Sr₂GeSe₂S₂ (Ama2), (010) slab, S termination above 2 Se, Ge, Sr, S and 2 Sr, from the bulk band edges by HSE06 -> electron affinity 5.23 eV
NZP-type SrZr₄(PO₄)₆, (0001) slab, Zr termination above 3 O, from the bulk band edges by HSE06 -> electron affinity 3.09 eV
FeB₄O₇ (P2₁/m), (101̄) slab, O termination above B, from the bulk band edges by r²SCAN+U -> electron affinity 5.04 eV
BaMoO4 (C2/m), (010) surface, ending in half a plane of O over Ba, Mo (out of MoO2), 2 O (out of MoO2), half a plane of O and Ba2Mo2O4, from the bulk band edges by r2SCAN -> electron affinity 2.97 eV
MnTaO₄ (P2/c), (011) slab, O termination above Mn, from the bulk band edges by HSE06 -> electron affinity 4.50 eV
Mn₂Nb₂O₇ (C2/m), (010) slab, Mn termination above 2 O, from the bulk band edges by r²SCAN+U -> electron affinity 3.38 eV
MgHgS₂ (R3m), (112̄0) slab, MgHgS₂ termination above MgHgS₂, from the bulk band edges by r2SCAN -> electron affinity 4.82 eV
CaMg₅As₄ (P3̄m1), (101̄0) slab, half a plane of Mg₂As₂ termination above half a plane of Mg₂As₂ and CaMg, from the bulk band edges by HSE06 -> electron affinity 3.59 eV
Cu₂In₂SiS₆ (Cc), (201̄) slab, half a plane of S termination above S, from the bulk band edges by r2SCAN -> electron affinity 4.99 eV
Mg₃CdSe₄ (P4̄3m), (110) slab, Mg₂Se₂ termination above MgCdSe₂, from the bulk band edges by r²SCAN+rVV10 -> electron affinity 3.80 eV
cubic CsGeBr₃, (221) slab, half a plane of GeBr₂ termination above CsBr, from the bulk band edges by r²SCAN+rVV10 -> electron affinity 3.66 eV
NaInI₄ (P2₁/c), (103̄) slab, Na₀.₅I (out of NaInI₄) termination above Na₀.₅InI₃ (out of NaInI₄) and NaInI₄, from the bulk band edges by HSE06 -> electron affinity 3.21 eV
ZnNi₉O₁₀ (P1̄), (110) slab, Ni₅O₅ termination above ZnNi₄O₅, from the bulk band edges by HSE06 -> electron affinity 1.55 eV
Ga₂GeO₄ (Ama2), (010) slab, Ge termination above 2 O, from the bulk band edges by HSE06 -> electron affinity 2.50 eV
InGaS₃ (Cmc2₁), (010) slab, S termination above S and Ga, from the bulk band edges by r²SCAN+rVV10 -> electron affinity 4.72 eV
ZnBeTe₂ (Pmn2₁), (100) slab, ZnBeTe₂ termination above ZnBeTe₂, from the bulk band edges by HSE06 -> electron affinity 2.92 eV
Cu₂ZnGeSe₂S₂ (Fmm2), (010) slab, ZnGeS₂ termination above Cu₂Se₂, from the bulk band edges by HSE06 -> electron affinity 4.53 eV
SrGeS₃ (C2/m), (100) slab, Sr termination above 2 S, from the bulk band edges by HSE06 -> electron affinity 3.91 eV
InTe (R3m), (0001) slab, Te termination above In, from the bulk band edges by HSE06 -> electron affinity 3.94 eV
Y₂MnCrO₆ (P2₁/c), (101̄) slab, 2 O termination above O, from the bulk band edges by r²SCAN+U -> electron affinity 3.95 eV
CaGe(PO₄)₂ (C2/c), (311) slab, O termination above half a plane of O and O, from the bulk band edges by HSE06 -> electron affinity 3.06 eV
Pr₄N₂Te₃ (Pnma), (001) slab, Te termination above Pr, from the bulk band edges by HSE06 (remark: 4f levels left out) -> electron affinity 3.07 eV
BaAl₂Te₄ (P4/nbm), (110) slab, half a plane of Ba termination above Te, from the bulk band edges by r²SCAN+rVV10 -> electron affinity 2.12 eV
Dion–Jacobson layered perovskite CsBiNb₂O₇, (210) slab, half a plane of O termination above NbO₂, from the bulk band edges by HSE06 -> electron affinity 4.05 eV